DFT results

r2SCAN+rVV10 predicts that a surface O atom (bonded to 2 Zr, and to Al of the adsorbate; accepting an H bond from O; 0.2 Å below the adsorbate-free surface's top heavy atom) beside the adsorbed product of the step O-H* + AlEt3 → O-AlEt2* + C2H6 on hydroxylated monoclinic ZrO$_2$ (001) facet with 7.5 μ-OH groups per nm² (adsorbed at a surface density of 0.93 × 10¹⁴ per cm²) (remark: the product may have lower forms) has a shortest bond length O-Zr of 2.03 Å, a longest bond length O-Zr of 2.14 Å, a bond length O-Al (to the adsorbate) of 1.86 Å and a hydrogen-bond length from H to its acceptor (accepted from O) of 2.12 Å.